r2SCAN run on BeZn4S3Te2 [R3m], +2% biaxial strain in the (10-10) plane, other dimensions held (remark: without LO-TO splitting) finished: top zone-centre optical mode = 489 cm⁻¹
PBEsol run on γ′-Co3Ta, ε_biax = -0.75% in the (001) plane (remark: without LO-TO splitting) finished: top zone-centre optical mode = 272 cm⁻¹